Simulation summary

compound	functional	remark	sheet-induced vacuum level shift [eV]
monolayer WSe2 on 1T-TaSe2	r²SCAN+rVV10	-	-0.160
1L bismuth oxychloride supported on silver(110)	r²SCAN+rVV10	-	0.089
monolayer WSe2 on Al(110)	r²SCAN+rVV10	-	0.103
monolayer MoSSe (Se side down) on Ag(100)	r²SCAN+rVV10	-	0.778
1L α-In2Se3 (octahedral indium down) supported on tantalum carbide (100)	r²SCAN+rVV10	the sheet didn't stay whole	0.448
1L bismuth oxybromide supported on tantalum diselenide	r²SCAN+rVV10	-	-0.056
1L bismuth selenide supported on 1T-TaSe2	r²SCAN+rVV10	-	0.042